Calculated properties

Calculations on CsGaOBr₂ [Pbcm, No. 57] with r²SCAN yield a mean atomic volume of 30 Å³ per atom.

With r²SCAN, we obtain for Ag2Sn [Pnma] a mean atomic volume of 20 Å³ per atom.

With r²SCAN, we obtain for LaSnH [Cmcm, No. 63] a mean atomic volume of 21 Å³ per atom.

Calculations on Na₂BeH₄ [Fddd, No. 70] with r²SCAN+D3 yield a mean atomic volume of 11 Å³ per atom.